Simulation summary

LiInS2, (11-20) film, about 8 Å thick (on the ordered crystal's own axes); PBE+D3(BJ); E$_{vac}$ − E$_{CBM}$ 3.87 eV
Ga3PAsSb in Imm2, (010) surface, 4.1 Å film; WC; E$_{vac}$ − E$_{CBM}$ 3.75 eV
Th$_2$CeO$_6$ in Immm, (001) facet, slab thickness = 17.5 Å; DFT-PBEsol; E$_{vac}$ − E$_{CBM}$ 2.73 eV
zinc blende SiGe, (110) facet, d$_{slab}$ = 3.9 Å, hydrogen termination; HSE06@PBE; E$_{vac}$ − E$_{CBM}$ 2.53 eV
hexagonal sodium antimonide, (0001) facet, slab thickness = 19.1 Å; PBE+D3(BJ); E$_{vac}$ − E$_{CBM}$ 2.27 eV; vs lab value: Na3Sb (P63/mmc): electron affinity = 2.1 eV
Al2S3 in R-3c, (0001) surface, 5.4 Å film; optB86b-vdW; E$_{vac}$ − E$_{CBM}$ 4.04 eV
wurtzite cadmium sulfide, (11$\bar{2}$0) facet, slab thickness = 4.2 Å; revPBE; E$_{vac}$ − E$_{CBM}$ 3.52 eV; vs lab value: CdS (P63mc): electron affinity = 4.5 eV (approximate value)
CdZnTe2 in P3m1, (11-20) surface, 8.8 Å film; HSE06@PBE; E$_{vac}$ − E$_{CBM}$ 3.35 eV
indium(I) iodide, (001)-oriented film, ca. 12 Å thick, outermost indium exchanged for gold; DFT-PBEsol; E$_{vac}$ − E$_{CBM}$ 4.41 eV
BiSbSe$_3$ in Pnma, (100) facet, slab thickness = 17.4 Å; DFT-PBEsol; E$_{vac}$ − E$_{CBM}$ 4.32 eV
BiSbSeTe2 in R3m, sheet, 3 layers; PBE+D3(BJ) (remark: doubtful); E$_{vac}$ − E$_{CBM}$ 4.44 eV
aluminum monoselenide in C2/m, atomically thin sheet, number of layers: 1; DFT (LDA); E$_{vac}$ − E$_{CBM}$ 3.82 eV
CaMgO$_4$ in P2$_1$/c, (001) facet, slab thickness = 5.2 Å; HSE06@PBE; E$_{vac}$ − E$_{CBM}$ 1.07 eV
Nowotny–Juza lithium zinc nitride, (110) facet, slab thickness = 10.4 Å; DFT-PBE; E$_{vac}$ − E$_{CBM}$ 3.20 eV
GaAl3N4 in P3m1, (11-20) surface, 4.7 Å film; DFT-PBEsol; E$_{vac}$ − E$_{CBM}$ 3.71 eV
indium nitride, (11$\bar{2}$0)-oriented film, ca. 7 Å thick, outermost indium exchanged for gallium; DFT-PBE; E$_{vac}$ − E$_{CBM}$ 4.74 eV
Cd$_2$HgS$_2$Se in Cm, (010) facet, slab thickness = 6.2 Å; DFT-PBE; E$_{vac}$ − E$_{CBM}$ 4.06 eV
Ga$_2$PAs in P3m1, (11$\bar{2}$0) facet, slab thickness = 9.8 Å; DFT-PBEsol; E$_{vac}$ − E$_{CBM}$ 3.93 eV
W$_2$MoS$_6$ in Cm, atomically thin sheet, number of layers: 1; PBE+D3(BJ); E$_{vac}$ − E$_{CBM}$ 3.95 eV
WSSe in P$\bar{3}$m1, atomically thin sheet, 2 monolayers; DFT-PBE; E$_{vac}$ − E$_{CBM}$ 3.40 eV
ZnSiO3 in C2/m, (100) surface, 11.8 Å film; DFT-PBEsol; E$_{vac}$ − E$_{CBM}$ 4.91 eV
rock salt barium selenide in Fm$\bar{3}$m, (001) facet, slab thickness = 10.0 Å; DFT-PBE; E$_{vac}$ − E$_{CBM}$ 2.26 eV; vs lab value: BaSe (cubic, Fm-3m): electron affinity = 0.95 eV (298 K)
AlAs, (110) film, about 8 Å thick, with P for the outermost As; rVV10; E$_{vac}$ − E$_{CBM}$ 4.39 eV
Ge$_3$Si in Imm2, (010) facet, d$_{slab}$ = 19.6 Å, hydrogen termination; DFT-PBE; E$_{vac}$ − E$_{CBM}$ 3.87 eV